Relaxed structures from a DFT study of these cases:
- Mo(CO)6 adsorbed on Cu(100), with half a layer of Cl in fourfold hollows (c(2×2))
- the reaction Mo(CO)6 → Mo(CO)5* + CO* (and then CO leaves to the gas) on Cu(100), with half a layer of Cl in fourfold hollows (c(2×2))

They can include metastable forms and reference structures, such as a clean host or a free molecule. Learned potentials proposed many of the starting structures, and made any amorphous part.

A slab (C6Cl8Cu64MoO6), relaxed in r2SCAN+rVV10 with the first 32 atoms held:
85
Lattice="10.07 0 0 0 10.07 0 0 0 27.5" pbc="T T F"
Cu 1.259 1.259 6
Cu 3.776 1.259 6
Cu 6.294 1.259 6
Cu 8.811 1.259 6
Cu 1.259 3.776 6
Cu 3.776 3.776 6
Cu 6.294 3.776 6
Cu 8.811 3.776 6
Cu 1.259 6.294 6
Cu 3.776 6.294 6
Cu 6.294 6.294 6
Cu 8.811 6.294 6
Cu 1.259 8.811 6
Cu 3.776 8.811 6
Cu 6.294 8.811 6
Cu 8.811 8.811 6
Cu 0 0 7.78
Cu 2.518 0 7.78
Cu 5.035 0 7.78
Cu 7.552 0 7.78
Cu 0 2.518 7.78
Cu 2.518 2.518 7.78
Cu 5.035 2.518 7.78
Cu 7.552 2.518 7.78
Cu 0 5.035 7.78
Cu 2.518 5.035 7.78
Cu 5.035 5.035 7.78
Cu 7.552 5.035 7.78
Cu 0 7.552 7.78
Cu 2.518 7.552 7.78
Cu 5.035 7.552 7.78
Cu 7.552 7.552 7.78
Cu 1.259 1.259 9.581
Cu 3.775 1.26 9.57
Cu 6.294 1.26 9.577
Cu 8.812 1.26 9.57
Cu 1.259 3.777 9.574
Cu 3.775 3.776 9.582
Cu 6.294 3.776 9.571
Cu 8.813 3.776 9.582
Cu 1.259 6.293 9.581
Cu 3.774 6.293 9.572
Cu 6.294 6.293 9.578
Cu 8.813 6.293 9.571
Cu 1.259 8.811 9.572
Cu 3.775 8.811 9.579
Cu 6.294 8.811 9.568
Cu 8.813 8.811 9.578
Cu 0.001 0.001 11.363
Cu 2.517 0.001 11.363
Cu 5.034 -0.001 11.358
Cu 7.554 -0.001 11.358
Cu -0.001 2.519 11.367
Cu 2.518 2.519 11.367
Cu 5.034 2.518 11.363
Cu 7.553 2.518 11.363
Cu -0.001 5.035 11.37
Cu 2.518 5.035 11.37
Cu 5.033 5.033 11.361
Cu 7.555 5.033 11.361
Cu 0 7.552 11.367
Cu 2.517 7.552 11.367
Cu 5.032 7.553 11.359
Cu 7.555 7.553 11.359
Cl 6.294 1.242 13
Cl 1.258 1.266 13.018
Cl 3.79 3.773 13.029
Cl 8.797 3.773 13.028
Cl 1.258 6.289 13.013
Cl 6.293 6.299 13.002
Cl 3.774 8.821 13.011
Cl 8.813 8.819 13.011
O 3.904 6.441 15.367
O 8.667 6.426 15.371
O 6.26 2.629 15.929
C 4.779 6.123 16.028
C 7.789 6.112 16.029
C 6.267 3.663 16.411
Mo 6.281 5.517 17.295
C 6.286 7.382 18.157
C 4.842 4.894 18.62
C 7.72 4.881 18.615
O 6.291 8.423 18.626
O 4.05 4.543 19.363
O 8.512 4.522 19.354

A slab (C6Cl8Cu64MoO6), relaxed in r2SCAN+rVV10 with the first 32 atoms held:
85
Lattice="10.07 0 0 0 10.07 0 0 0 27.5" pbc="T T F"
Cu 1.259 1.259 6
Cu 3.776 1.259 6
Cu 6.294 1.259 6
Cu 8.811 1.259 6
Cu 1.259 3.776 6
Cu 3.776 3.776 6
Cu 6.294 3.776 6
Cu 8.811 3.776 6
Cu 1.259 6.294 6
Cu 3.776 6.294 6
Cu 6.294 6.294 6
Cu 8.811 6.294 6
Cu 1.259 8.811 6
Cu 3.776 8.811 6
Cu 6.294 8.811 6
Cu 8.811 8.811 6
Cu 0 0 7.78
Cu 2.518 0 7.78
Cu 5.035 0 7.78
Cu 7.552 0 7.78
Cu 0 2.518 7.78
Cu 2.518 2.518 7.78
Cu 5.035 2.518 7.78
Cu 7.552 2.518 7.78
Cu 0 5.035 7.78
Cu 2.518 5.035 7.78
Cu 5.035 5.035 7.78
Cu 7.552 5.035 7.78
Cu 0 7.552 7.78
Cu 2.518 7.552 7.78
Cu 5.035 7.552 7.78
Cu 7.552 7.552 7.78
Cu 1.259 1.259 9.581
Cu 3.776 1.259 9.574
Cu 6.293 1.259 9.581
Cu 8.812 1.259 9.572
Cu 1.26 3.775 9.571
Cu 3.776 3.774 9.582
Cu 6.293 3.775 9.571
Cu 8.812 3.775 9.579
Cu 1.259 6.294 9.578
Cu 3.777 6.294 9.571
Cu 6.293 6.294 9.578
Cu 8.812 6.294 9.568
Cu 1.259 8.813 9.571
Cu 3.776 8.813 9.582
Cu 6.292 8.812 9.57
Cu 8.811 8.813 9.578
Cu 0.001 0 11.366
Cu 7.551 0.001 11.363
Cu 0.001 2.517 11.367
Cu 2.518 2.518 11.37
Cu 5.034 2.518 11.367
Cu 7.552 2.517 11.364
Cu 0 5.032 11.359
Cu 2.52 5.032 11.361
Cu 5.035 5.034 11.363
Cu 7.554 5.034 11.358
Cu 2.519 7.555 11.361
Cu 5.034 7.553 11.364
Cu 7.553 7.553 11.358
Cu 10.069 7.555 11.358
Cu 2.518 10.069 11.369
Cu 5.033 10.069 11.367
Cl 1.264 1.256 13.012
Cl 6.287 1.258 13.018
Cl 3.782 3.789 13.027
Cl 8.803 3.774 13.012
Cl 1.254 6.294 13.002
Cl 6.31 6.293 13
Cl 3.778 8.797 13.029
Cl 8.802 8.812 13.01
O 1.163 3.882 15.33
O 1.071 8.646 15.404
O 4.913 6.392 15.929
C 1.465 4.754 16.003
C 1.397 7.766 16.055
C 3.88 6.336 16.41
Mo 2.029 6.252 17.294
C 0.161 6.173 18.15
C 2.712 4.805 18.581
O 9.192 6.128 18.618
C 2.603 7.676 18.656
O 3.102 4.007 19.298
O 2.926 8.461 19.419

A slab (C6Cl8Cu64MoO6), relaxed in r2SCAN+rVV10 with the first 32 atoms held:
85
Lattice="10.07 0 0 0 10.07 0 0 0 27.5" pbc="T T F"
Cu 1.259 1.259 6
Cu 3.776 1.259 6
Cu 6.294 1.259 6
Cu 8.811 1.259 6
Cu 1.259 3.776 6
Cu 3.776 3.776 6
Cu 6.294 3.776 6
Cu 8.811 3.776 6
Cu 1.259 6.294 6
Cu 3.776 6.294 6
Cu 6.294 6.294 6
Cu 8.811 6.294 6
Cu 1.259 8.811 6
Cu 3.776 8.811 6
Cu 6.294 8.811 6
Cu 8.811 8.811 6
Cu 0 0 7.78
Cu 2.518 0 7.78
Cu 5.035 0 7.78
Cu 7.552 0 7.78
Cu 0 2.518 7.78
Cu 2.518 2.518 7.78
Cu 5.035 2.518 7.78
Cu 7.552 2.518 7.78
Cu 0 5.035 7.78
Cu 2.518 5.035 7.78
Cu 5.035 5.035 7.78
Cu 7.552 5.035 7.78
Cu 0 7.552 7.78
Cu 2.518 7.552 7.78
Cu 5.035 7.552 7.78
Cu 7.552 7.552 7.78
Cu 1.258 1.259 9.578
Cu 3.776 1.259 9.569
Cu 6.294 1.259 9.578
Cu 8.812 1.259 9.57
Cu 1.258 3.777 9.571
Cu 3.776 3.778 9.579
Cu 6.294 3.778 9.571
Cu 8.811 3.778 9.581
Cu 1.258 6.294 9.581
Cu 3.777 6.294 9.572
Cu 6.294 6.294 9.581
Cu 8.81 6.294 9.574
Cu 1.258 8.81 9.57
Cu 3.776 8.81 9.579
Cu 6.294 8.809 9.571
Cu 8.811 8.81 9.581
Cu 0 0 11.364
Cu 2.517 -0.001 11.36
Cu 0 2.518 11.363
Cu 2.517 2.518 11.36
Cu 5.034 2.521 11.358
Cu 7.554 2.52 11.36
Cu 2.516 5.036 11.364
Cu 5.036 5.035 11.367
Cu 7.552 5.034 11.37
Cu 10.069 5.035 11.366
Cu 2.517 7.552 11.364
Cu 5.036 7.552 11.367
Cu 7.553 7.553 11.37
Cu 10.069 7.553 11.366
Cu 5.034 10.067 11.358
Cu 7.554 10.068 11.36
Cl 1.269 1.259 13.005
Cl 6.29 1.258 13
Cl 3.767 3.776 13.012
Cl 8.815 3.764 13.026
Cl 1.252 6.294 13.018
Cl 6.296 6.295 13.012
Cl 3.766 8.812 13.012
Cl 8.815 8.823 13.027
O 6.197 3.656 15.337
O 6.171 8.939 15.353
O 9.942 1.226 15.996
C 6.483 2.774 16.004
C 6.463 9.821 16.017
C 8.901 1.244 16.464
Mo 7.02 1.265 17.292
C 5.113 1.281 18.056
O 4.045 1.286 18.458
C 7.599 2.701 18.642
C 7.578 9.91 18.662
O 7.924 3.486 19.402
O 7.888 9.133 19.438

A slab (C6Cl8Cu64MoO6), relaxed in r2SCAN+rVV10 with the first 32 atoms held:
85
Lattice="10.07 0 0 0 10.07 0 0 0 27.5" pbc="T T F"
Cu 1.259 1.259 6
Cu 3.776 1.259 6
Cu 6.294 1.259 6
Cu 8.811 1.259 6
Cu 1.259 3.776 6
Cu 3.776 3.776 6
Cu 6.294 3.776 6
Cu 8.811 3.776 6
Cu 1.259 6.294 6
Cu 3.776 6.294 6
Cu 6.294 6.294 6
Cu 8.811 6.294 6
Cu 1.259 8.811 6
Cu 3.776 8.811 6
Cu 6.294 8.811 6
Cu 8.811 8.811 6
Cu 0 0 7.78
Cu 2.518 0 7.78
Cu 5.035 0 7.78
Cu 7.552 0 7.78
Cu 0 2.518 7.78
Cu 2.518 2.518 7.78
Cu 5.035 2.518 7.78
Cu 7.552 2.518 7.78
Cu 0 5.035 7.78
Cu 2.518 5.035 7.78
Cu 5.035 5.035 7.78
Cu 7.552 5.035 7.78
Cu 0 7.552 7.78
Cu 2.518 7.552 7.78
Cu 5.035 7.552 7.78
Cu 7.552 7.552 7.78
Cu 1.259 1.257 9.579
Cu 3.777 1.258 9.571
Cu 6.294 1.257 9.581
Cu 8.811 1.257 9.57
Cu 1.26 3.776 9.569
Cu 3.777 3.776 9.579
Cu 6.294 3.777 9.571
Cu 8.811 3.776 9.577
Cu 1.259 6.295 9.578
Cu 3.777 6.296 9.572
Cu 6.293 6.295 9.582
Cu 8.809 6.295 9.57
Cu 1.26 8.812 9.572
Cu 3.777 8.811 9.581
Cu 6.293 8.811 9.574
Cu 8.811 8.811 9.581
Cu 0.001 0 11.365
Cu 2.519 0 11.367
Cu 5.036 0.001 11.369
Cu 7.552 0.001 11.366
Cu 0.003 2.515 11.358
Cu 2.518 2.516 11.36
Cu 5.037 2.516 11.362
Cu 7.553 2.517 11.361
Cu 0 5.036 11.356
Cu 2.517 5.038 11.359
Cu 5.037 5.038 11.362
Cu 7.552 5.035 11.364
Cu 2.519 7.554 11.367
Cu 5.036 7.552 11.371
Cu 7.551 7.552 11.367
Cu 10.068 7.554 11.362
Cl 1.262 1.258 13.016
Cl 6.3 1.273 13.024
Cl 3.773 3.784 13.006
Cl 8.828 3.768 12.998
Cl 1.243 6.296 13.006
Cl 6.298 6.283 13.031
Cl 3.782 8.813 13.014
Cl 8.806 8.815 13.018
O 3.851 1.492 15.438
O 3.515 6.193 15.37
O 7.54 4.275 15.911
C 3.92 5.364 16.043
C 4.158 2.385 16.08
C 6.515 4.14 16.394
Mo 4.69 3.946 17.314
C 2.866 3.785 18.248
C 5.507 2.595 18.63
C 5.203 5.462 18.598
O 1.852 3.703 18.765
O 5.485 6.304 19.314
O 5.972 1.858 19.366

A slab (C6Cl8Cu64MoO6), relaxed in r2SCAN+rVV10 with the first 32 atoms held:
85
Lattice="10.07 0 0 0 10.07 0 0 0 27.5" pbc="T T F"
Cu 1.259 1.259 6
Cu 3.776 1.259 6
Cu 6.294 1.259 6
Cu 8.811 1.259 6
Cu 1.259 3.776 6
Cu 3.776 3.776 6
Cu 6.294 3.776 6
Cu 8.811 3.776 6
Cu 1.259 6.294 6
Cu 3.776 6.294 6
Cu 6.294 6.294 6
Cu 8.811 6.294 6
Cu 1.259 8.811 6
Cu 3.776 8.811 6
Cu 6.294 8.811 6
Cu 8.811 8.811 6
Cu 0 0 7.78
Cu 2.518 0 7.78
Cu 5.035 0 7.78
Cu 7.552 0 7.78
Cu 0 2.518 7.78
Cu 2.518 2.518 7.78
Cu 5.035 2.518 7.78
Cu 7.552 2.518 7.78
Cu 0 5.035 7.78
Cu 2.518 5.035 7.78
Cu 5.035 5.035 7.78
Cu 7.552 5.035 7.78
Cu 0 7.552 7.78
Cu 2.518 7.552 7.78
Cu 5.035 7.552 7.78
Cu 7.552 7.552 7.78
Cu 1.258 1.259 9.581
Cu 3.777 1.259 9.572
Cu 6.294 1.259 9.581
Cu 8.81 1.259 9.574
Cu 1.258 3.775 9.57
Cu 3.777 3.775 9.579
Cu 6.294 3.775 9.571
Cu 8.811 3.775 9.581
Cu 1.258 6.294 9.578
Cu 3.777 6.294 9.569
Cu 6.294 6.294 9.578
Cu 8.812 6.294 9.571
Cu 1.258 8.812 9.57
Cu 3.776 8.813 9.579
Cu 6.294 8.813 9.571
Cu 8.811 8.813 9.581
Cu 2.517 0.001 11.363
Cu 5.036 0 11.367
Cu 7.553 -0.001 11.37
Cu 10.069 -0.001 11.366
Cu 2.517 2.517 11.364
Cu 5.036 2.517 11.367
Cu 7.553 2.518 11.37
Cu 10.069 2.518 11.367
Cu 0 5.035 11.363
Cu 2.518 5.034 11.359
Cu 5.034 5.032 11.359
Cu 7.554 5.032 11.361
Cu 0 7.553 11.363
Cu 2.518 7.554 11.358
Cu 5.034 7.555 11.358
Cu 7.554 7.555 11.36
Cl 1.252 1.259 13.018
Cl 6.299 1.259 13.012
Cl 3.768 3.775 13.012
Cl 8.815 3.79 13.028
Cl 1.273 6.294 13.002
Cl 6.289 6.294 13.001
Cl 3.768 8.812 13.012
Cl 8.816 8.798 13.028
O 6.161 3.908 15.36
O 6.169 8.678 15.358
C 6.47 4.786 16.022
O 9.954 6.279 15.955
C 6.475 7.801 16.021
C 8.916 6.286 16.431
Mo 7.052 6.293 17.294
C 5.17 6.298 18.118
C 7.653 4.855 18.632
O 4.119 6.3 18.563
C 7.663 7.729 18.63
O 7.988 4.064 19.383
O 8.003 8.518 19.38

A slab (C6Cl8Cu64MoO6), relaxed in r2SCAN+rVV10 with the first 32 atoms held:
85
Lattice="10.07 0 0 0 10.07 0 0 0 27.5" pbc="T T F"
Cu 1.259 1.259 6
Cu 3.776 1.259 6
Cu 6.294 1.259 6
Cu 8.811 1.259 6
Cu 1.259 3.776 6
Cu 3.776 3.776 6
Cu 6.294 3.776 6
Cu 8.811 3.776 6
Cu 1.259 6.294 6
Cu 3.776 6.294 6
Cu 6.294 6.294 6
Cu 8.811 6.294 6
Cu 1.259 8.811 6
Cu 3.776 8.811 6
Cu 6.294 8.811 6
Cu 8.811 8.811 6
Cu 0 0 7.78
Cu 2.518 0 7.78
Cu 5.035 0 7.78
Cu 7.552 0 7.78
Cu 0 2.518 7.78
Cu 2.518 2.518 7.78
Cu 5.035 2.518 7.78
Cu 7.552 2.518 7.78
Cu 0 5.035 7.78
Cu 2.518 5.035 7.78
Cu 5.035 5.035 7.78
Cu 7.552 5.035 7.78
Cu 0 7.552 7.78
Cu 2.518 7.552 7.78
Cu 5.035 7.552 7.78
Cu 7.552 7.552 7.78
Cu 1.259 1.259 9.58
Cu 3.776 1.26 9.571
Cu 6.294 1.26 9.579
Cu 8.812 1.26 9.57
Cu 1.259 3.777 9.573
Cu 3.775 3.776 9.581
Cu 6.294 3.776 9.571
Cu 8.813 3.777 9.581
Cu 1.258 6.294 9.581
Cu 3.774 6.293 9.571
Cu 6.293 6.293 9.578
Cu 8.813 6.293 9.571
Cu 1.259 8.81 9.572
Cu 3.775 8.811 9.579
Cu 6.294 8.812 9.569
Cu 8.812 8.812 9.579
Cu 0.001 0.001 11.363
Cu 2.517 0.001 11.363
Cu 5.034 0.001 11.361
Cu 7.553 0.001 11.36
Cu -0.001 2.519 11.366
Cu 2.518 2.519 11.366
Cu 5.035 2.518 11.364
Cu 7.552 2.518 11.364
Cu 2.518 5.035 11.369
Cu 5.032 5.035 11.361
Cu 7.554 5.035 11.361
Cu 10.069 5.035 11.368
Cu 0 7.552 11.367
Cu 2.517 7.552 11.368
Cu 5.031 7.555 11.358
Cu 7.555 7.555 11.358
Cl 1.258 1.268 13.018
Cl 6.295 1.25 13.008
Cl 3.79 3.772 13.025
Cl 8.797 3.774 13.024
Cl 1.258 6.287 13.011
Cl 6.291 6.307 13.001
Cl 3.774 8.823 13.013
Cl 8.813 8.82 13.013
O 8.685 6.342 15.334
O 3.896 6.379 15.338
C 4.777 6.113 16.013
C 7.8 6.087 16.011
O 6.238 2.648 16.093
C 6.258 3.697 16.542
Mo 6.286 5.602 17.313
C 6.303 7.536 18.008
O 6.313 8.616 18.378
C 4.854 5.098 18.697
C 7.719 5.071 18.685
O 4.07 4.819 19.477
O 8.507 4.777 19.456

A slab (C5Cl8Cu64MoO5), relaxed in r2SCAN+rVV10 with the first 32 atoms held:
83
Lattice="10.07 0 0 0 10.07 0 0 0 27.5" pbc="T T F"
Cu 1.259 1.259 6
Cu 3.776 1.259 6
Cu 6.294 1.259 6
Cu 8.811 1.259 6
Cu 1.259 3.776 6
Cu 3.776 3.776 6
Cu 6.294 3.776 6
Cu 8.811 3.776 6
Cu 1.259 6.294 6
Cu 3.776 6.294 6
Cu 6.294 6.294 6
Cu 8.811 6.294 6
Cu 1.259 8.811 6
Cu 3.776 8.811 6
Cu 6.294 8.811 6
Cu 8.811 8.811 6
Cu 0 0 7.78
Cu 2.518 0 7.78
Cu 5.035 0 7.78
Cu 7.552 0 7.78
Cu 0 2.518 7.78
Cu 2.518 2.518 7.78
Cu 5.035 2.518 7.78
Cu 7.552 2.518 7.78
Cu 0 5.035 7.78
Cu 2.518 5.035 7.78
Cu 5.035 5.035 7.78
Cu 7.552 5.035 7.78
Cu 0 7.552 7.78
Cu 2.518 7.552 7.78
Cu 5.035 7.552 7.78
Cu 7.552 7.552 7.78
Cu 1.259 1.259 9.578
Cu 3.777 1.258 9.574
Cu 6.294 1.259 9.583
Cu 8.811 1.259 9.574
Cu 1.259 3.776 9.57
Cu 3.782 3.771 9.577
Cu 6.294 3.776 9.574
Cu 8.806 3.771 9.578
Cu 1.259 6.294 9.584
Cu 3.777 6.294 9.57
Cu 6.294 6.294 9.578
Cu 8.81 6.294 9.57
Cu 1.259 8.812 9.57
Cu 3.781 8.816 9.578
Cu 6.294 8.812 9.574
Cu 8.806 8.817 9.578
Cu 2.527 5.026 11.35
Cu 10.062 5.027 11.35
Cu 2.525 7.561 11.35
Cu 10.061 7.562 11.35
Cu -0.001 0.001 11.365
Cu 2.518 0.001 11.366
Cu -0.001 2.516 11.366
Cu 2.518 2.516 11.365
Cu 5.033 2.519 11.37
Cu 7.554 2.519 11.37
Cu 5.037 5.034 11.365
Cu 7.552 5.034 11.366
Cu 5.035 7.553 11.366
Cu 7.551 7.553 11.366
Cu 5.033 10.068 11.37
Cu 7.554 10.069 11.371
Cl 1.258 1.258 12.998
Cl 6.294 1.258 13.014
Cl 3.764 3.79 13.025
Cl 8.824 3.79 13.025
Cl 1.259 6.293 13.027
Cl 6.293 6.294 12.998
Cl 3.762 8.798 13.025
Cl 8.825 8.797 13.025
Mo 1.259 6.29 15.632
C 1.266 4.24 15.679
C 3.309 6.297 15.681
C 9.279 6.281 15.681
C 1.251 8.34 15.684
O 1.268 3.099 15.764
O 4.449 6.304 15.77
O 8.139 6.279 15.771
O 1.245 9.48 15.771
C 1.257 6.288 17.594
O 1.257 6.284 18.744
